PET-MAD-S 1.6 (machine-learned potential) gives LaSc₂InN₄ [P4/mmm] an E_form of -1.2 eV/atom.
PET-OMAD-S+D3(BJ) (machine-learned potential) predicts that GaBNAs [P6̄m2] (remark: doubtful: it relaxed to a cell whose proportions differ from the given one's by over 8%; without LO-TO splitting) has a highest Γ-point phonon frequency of 916 1/cm.
DFT-r2SCAN gives KNaLiVS₄ [I4̄] (at the lattice parameters of KNaLiVSe₄) a frequency of the lowest Γ-point optical mode (negative values denote imaginary frequencies) of 68.13 1/cm, an average high-frequency dielectric constant of 3.994 and a n∞ (orientational average) of 1.998.
TASK predicts that CsAgBr₂ [R3̄m] has a CBM effective mass of 0.41 m_0.
DFT-r2SCAN predicts that TaCoNiCu [Pmmm] (at the lattice parameters of TaRuNiCu) has a frequency of the lowest Γ-point optical mode (negative values denote imaginary frequencies) of 112.1 1/cm.
GW (G0W0@HSE06) predicts that Ba₄PbO₅ [I4] (+1% (001) biaxial strain) has a calculated smallest valence-to-conduction band gap at the same k-point of 4.093 eV.
DFT-r2SCAN predicts that CdBe₂S₂Se [Imm2] (uniaxial strain ∥ [100]: -1.6%) has a largest Se–ligand distance in the first coordination shell of 2.239 Å and an average transverse strain of 0.343 %.
DFT-PBEsol gives Hf3SnC [Pm-3m] a DOS within ~0.2 eV of EF of 0.728 states/eV per atom, a G_VRH of 27.41 GPa, a modulus of elasticity (Hill average) of 77.60 GPa, a C11 of 200.9 GPa, a C12 of 128.6 GPa and a C44 of 22.75 GPa.